First-principles data

LaOS (space group Cmce) / perturbation theory (r2SCAN) / high-frequency dielectric constant used as input to AMSET 5.3